harmonic transition-state theory on RPBE//rev-vdW-DF2 gives the decomposition of surface-bound (CH3)3CNH2 to surface-bound (CH3)3CNH and H on Mo(110) with 5.3 coadsorbed I atoms per nm² (1.12 nm² surface supercell) (remark: the layer rearranges into a higher form than its reference, and a lower one may exist; any barrier to entering the layer is left out; may be too fast, as any rise to the separated fragments isn't counted) a log10 of the reactive sticking coefficient at 300 °C, neglecting site blocking by the layer of -19.7.